La2BiSb2 (space group Immm, No. 71) | r2SCAN | bulk modulus: 56 GPa